Computed values

Calculations on the C(S) defect in 2H-tungsten disulfide with r2SCAN+rVV10 with HSE06 band edges yield a trap level Et − Ev (0/-) of 0.65 eV and a trap depth Ec − Et (0/-) of 0.93 eV.
With HSE06 hybrid DFT, we obtain for interstitial O in amorphous In-Ga oxide (In:Ga = 1:1) (at a site where it rests at charge 0 as a peroxide ion, with O bonded to Ga at 1.97 Å, In at 2.23 Å, In at 2.53 Å, and O bonded to Ga at 1.85 Å, In at 2.34 Å) (remark: a learned potential made the glass; not checked against measurements, and a related check on crystals missed; one site in one model) a trap level Et − Ev (0/2-) of 1.49 eV.
Calculations on interstitial Ru in YAG (Y3Al5O12) [Ia-3d] with HSE06 hybrid DFT (remark: a lower state may be missing; less sure for a partly filled d or f shell; the host's gap may be too narrow; this method missed its lab check) yield a trap level Et − Ev (4+/3+) of 1.32 eV, a trap depth Ec − Et (4+/3+) of 4.98 eV, a trap level Et − Ev (3+/2+) of 2.37 eV, a trap depth Ec − Et (3+/2+) of 3.92 eV, a trap level Et − Ev (2+/+) of 3.90 eV and a trap depth Ec − Et (2+/+) of 2.39 eV.
With r2SCAN with HSE06 band edges, we obtain for Pd on Si's site in Si2ON2 [Cmc21] (remark: less sure for a partly filled d or f shell; a charge may not be stable; the carriers may be the host's own; the host's gap may be too narrow) a trap level Et − Ev (2+/+) of 0.03 eV and a trap depth Ec − Et (2+/+) of 6.59 eV.
With HSE06 hybrid DFT, we obtain for the Cd(C) defect in 4H-silicon carbide (on the 2b site with 4 Si neighbours at a mean 1.88 Å) (remark: a charge may not be stable; the host's gap may be too narrow) a trap level Et − Ev (-/2-) of 3.02 eV and a trap depth Ec − Et (-/2-) of 0.12 eV.
With PBEsol on r2SCAN geometries, we obtain for In_i in amorphous Si₃N₄ (mean over cells' lowest sites) (remark: not checked against measurements; a learned potential made the glass; the guest binds to a flaw of the glass in some cells) a trap level Et − Ev (3+/+) of 0.27 eV.
With HSE06 hybrid DFT, we obtain for N on O's site in amorphous In-Ga-Zn oxide (In:Ga:Zn = 2:1:2) (at an O site originally bonded to Zn at 1.93 Å, Zn at 1.93 Å, In at 2.16 Å, In at 2.22 Å) (remark: a learned potential made the glass; not checked against measurements, and a related check on crystals missed; one site in one model) a trap level Et − Ev (+/-) of 1.37 eV.
With r2SCAN+rVV10+SOC, we obtain for Au_Se in free-standing monolayer 1T-PtSe₂ (remark: such values missed their lab check) a trap level Et − Ev (+/0) of 0.59 eV, a trap depth Ec − Et (+/0) of 0.81 eV, an ε(+1/0) − E_vac of -5.16 eV, a trap level Et − Ev (0/-) of 1.43 eV, a trap depth Ec − Et (0/-) of -0.03 eV and an ε(0/-1) − E_vac of -4.32 eV.